Calculated properties

formula  system  theory  remark  result
unsupported (100) nanosheet comprising 6 cationic layers of m-HfO2 (P21/c)  H2O coverage of 3 per 27 Å² on each side  r²SCAN+rVV10  not checked against measurements; some molecules are loosely bound and turn easily; sensitive to the arrangement of H  deviation of the cation interplanar spacing d_1,2 from its bulk value (planes indexed from the higher-vacuum-level surface) 0.1 %; deviation of the cation interplanar spacing d_2,3 from its bulk value (planes indexed from the higher-vacuum-level surface) -0.1 %; deviation of the cation interplanar spacing d_3,4 from its bulk value (planes indexed from the higher-vacuum-level surface) 0.0 %; deviation of the cation interplanar spacing d_4,5 from its bulk value (planes indexed from the higher-vacuum-level surface) -0.1 %; deviation of the cation interplanar spacing d_5,6 from its bulk value (planes indexed from the higher-vacuum-level surface) -0.1 %
unsupported (111) nanosheet comprising 3 cationic layers of m-Hf0.5Zr0.5O2 (P21/c)  Hf and Zr ordered on alternating planes, unpassivated  r²SCAN+rVV10  this method missed its lab check  interlayer relaxation between cation layers 1 and 2 relative to the bulk (numbered from the surface, averaged over both faces) -0.3 %
free-standing brookite TiO2(010) slab with 8 cation layers  hkl relative to a 9.2 Å × 5.4 Å × 5.1 Å cell, unpassivated  r²SCAN+rVV10  this method missed its lab check  interlayer relaxation between cation layers 1 and 2 relative to the bulk (numbered from the surface, averaged over both faces) -0.9 %; interlayer relaxation between cation layers 2 and 3 relative to the bulk (numbered from the surface, averaged over both faces) 0.1 %; interlayer relaxation between cation layers 3 and 4 relative to the bulk (numbered from the surface, averaged over both faces) 0.0 %; interlayer relaxation between cation layers 4 and 5 relative to the bulk (numbered from the surface, averaged over both faces) 0.0 %
unsupported (011) nanosheet comprising 5 cationic layers of m-ZrO2 (P21/c)  zero adsorbate coverage  r²SCAN+rVV10  this method missed its lab check  deviation of the cation interplanar spacing d_1,2 from its bulk value (planes indexed from the higher-vacuum-level surface) -3.7 %; deviation of the cation interplanar spacing d_2,3 from its bulk value (planes indexed from the higher-vacuum-level surface) -1.2 %; deviation of the cation interplanar spacing d_3,4 from its bulk value (planes indexed from the higher-vacuum-level surface) 5.3 %; deviation of the cation interplanar spacing d_4,5 from its bulk value (planes indexed from the higher-vacuum-level surface) -16.5 %
free-standing Al2O3(100) (θ parent phase, C2/m, thickness of 6 cation layers)  indexed on a 11.8 × 2.9 × 5.6 Å cell, 2×1 cell, with 2 × (O replaced by NH) on each face per 33 Å² cell  r²SCAN+rVV10  not checked against measurements  interlayer relaxation between cation layers 1 and 2 relative to the bulk (numbered from the surface, averaged over both faces) 0.2 %; interlayer relaxation between cation layers 2 and 3 relative to the bulk (numbered from the surface, averaged over both faces) -0.6 %; interlayer relaxation between cation layers 3 and 4 relative to the bulk (numbered from the surface, averaged over both faces) 0.0 %